Simulation summary

Formula; Symmetry; Theory; me* [m_e]
ordered Cd0.6Zn0.4Te; Cm, monoclinic; DFT (r2SCAN); 0.10